Calculated properties

PBE0-D3(BJ)//ωB97X-D3(BJ) run on Ru(CO)2⁻ + PH3⁺ ion-pair channel of gas-phase Ru(CO)2(PH3) under electron impact (remark: not checked against measurements) finished: thermochemical threshold energy at 0 K = 9.81 eV
PBE0-D3(BJ)//ωB97X-D3(BJ) run on electron-impact ion-pair formation of Fe⁺ and Br⁻ from gas-phase FeBr (remark: not checked against measurements; a ground state's spin is unsure) finished: thermochemical threshold energy at 0 K = 7.50 eV
r²SCAN-D4//ωB97X-D3(BJ) run on gas-phase dissociative electron attachment e⁻ + GaH3(NMe3) → GaH3⁻ + NMe3 (remark: not checked against measurements) finished: thermochemical threshold energy at 0 K = 0.66 eV
ωB97M-V//ωB97X-D3(BJ) run on the gas-phase dissociative electron attachment e⁻ + RuF(NH2) → RuF⁻ + NH2 (remark: not checked against measurements) finished: thermochemical threshold energy at 0 K = 2.07 eV
CCSD(T)//ωB97X-D3(BJ) run on F atom elimination from AlH2F upon gas-phase electron capture to leave the AlH2⁻ anion (remark: not checked against measurements) finished: thermochemical threshold energy at 0 K = 5.73 eV
CCSD(T)//ωB97X-D3(BJ) run on gas-phase dissociative electron attachment e⁻ + BH3(OMe2) → BH2(OMe2) + H⁻ (remark: not checked against measurements) finished: thermochemical threshold energy at 0 K = 3.63 eV
ωB97M-V//ωB97X-D3(BJ) run on F atom elimination from RhF3 upon gas-phase electron capture to leave the RhF2⁻ anion (remark: not checked against measurements) finished: thermochemical threshold energy at 0 K = -0.11 eV
r²SCAN-D4//ωB97X-D3(BJ) run on loss of a neutral Mo atom on electron ionization of gaseous Mo(PH3) to leave PH3⁺ and 2 free electrons (remark: not checked against measurements; a species has a lower, rearranged form) finished: thermochemical threshold energy at 0 K = 9.87 eV
ωB97M-V//ωB97X-D3(BJ) run on Cl atom elimination from GeH3Cl upon gas-phase electron capture to leave the GeH3⁻ anion (remark: not checked against measurements) finished: thermochemical threshold energy at 0 K = 2.47 eV
PBE0-D3(BJ)//ωB97X-D3(BJ) run on gas-phase dissociative electron attachment e⁻ + HfCl4(SMe2) → HfCl3(SMe2)⁻ + Cl (remark: not checked against measurements; a ground state's spin is unsure) finished: thermochemical threshold energy at 0 K = 4.39 eV
r²SCAN-D4//ωB97X-D3(BJ) run on gas-phase dissociative electron attachment e⁻ + BMe(NH2)2 → BMe(NH2) + NH2⁻ (remark: not checked against measurements) finished: thermochemical threshold energy at 0 K = 4.59 eV
r²SCAN-D4//ωB97X-D3(BJ) run on Cl⁻ production by DEA to gas-phase RhOCl with RhO as the neutral fragment (remark: not checked against measurements) finished: thermochemical threshold energy at 0 K = -0.09 eV
CCSD(T)//ωB97X-D3(BJ) run on gas-phase ion-pair formation e⁻ + Al(nBu)Cl2 → AlCl2⁻ + nBu⁺ (rearranged) + e⁻ (remark: not checked against measurements) finished: thermochemical threshold energy at 0 K = 8.22 eV
CCSD(T)//ωB97X-D3(BJ) run on gas-phase dissociative electron attachment e⁻ + HNEtMe → C2H5 + NHMe⁻, parent molecule: ethylmethylamine (remark: not checked against measurements) finished: thermochemical threshold energy at 0 K = 3.02 eV
PBE0-D3(BJ)//ωB97X-D3(BJ) run on gas-phase DI process e⁻ + SiH(NH2)2 → 2e⁻ + SiH(NH2)⁺ + NH2 (remark: not checked against measurements) finished: thermochemical threshold energy at 0 K = 11.20 eV
B2GP-PLYP-D3(BJ)//ωB97X-D3(BJ) run on the gas-phase ion-pair formation e⁻ + SiMe2(OEt) → SiMe2⁻ + OEt⁺ (rearranged) + e⁻ (remark: not checked against measurements) finished: thermochemical threshold energy at 0 K = 9.70 eV
PBE0-D3(BJ)//ωB97X-D3(BJ) run on the gas-phase ion-pair formation e⁻ + SnBrI2 → SnI2⁺ (rearranged) + Br⁻ + e⁻ (remark: not checked against measurements) finished: thermochemical threshold energy at 0 K = 7.06 eV
PBE0-D3(BJ)//ωB97X-D3(BJ) run on electron-induced loss of a singly charged chlorine cation from gas-phase PtCl2(CO)2 leaving neutral PtCl(CO)2 and 2 free electrons (remark: not checked against measurements) finished: thermochemical threshold energy at 0 K = 16.30 eV
r²SCAN-D4//ωB97X-D3(BJ) run on gas-phase dissociative electron attachment e⁻ + B(vinyl)2 → B(vinyl)⁻ + C2H3 (remark: not checked against measurements) finished: thermochemical threshold energy at 0 K = 3.53 eV
ωB97M-V//ωB97X-D3(BJ) run on the gas-phase dissociative ionization e⁻ + 2-C4F6 → CF3CCCF2 + F⁺ + 2 e⁻, parent molecule: hexafluoro-2-butyne finished: thermochemical threshold energy at 0 K = 22.33 eV
B2GP-PLYP-D3(BJ)//ωB97X-D3(BJ) run on the gas-phase dissociative electron attachment e⁻ + Si(NEtMe)(OMe)2 → Si(OMe)2 + NEtMe⁻ (remark: not checked against measurements) finished: thermochemical threshold energy at 0 K = 1.37 eV
ωB97M-V//ωB97X-D3(BJ) run on the gas-phase dissociative ionization e⁻ + CHF2Br → CHFBr + F⁺ + 2 e⁻ finished: thermochemical threshold energy at 0 K = 22.49 eV
r²SCAN-D4//ωB97X-D3(BJ) run on gas-phase dissociative electron attachment e⁻ + Si(OMe)3(OtBu) → Si(OMe)2(OtBu) + OCH3⁻ (remark: not checked against measurements) finished: thermochemical threshold energy at 0 K = 3.58 eV
PBE0-D3(BJ)//ωB97X-D3(BJ) run on the gas-phase dissociative electron attachment e⁻ + LaCl2(NHMe) → LaCl(NHMe)⁻ + Cl (remark: not checked against measurements) finished: thermochemical threshold energy at 0 K = 4.52 eV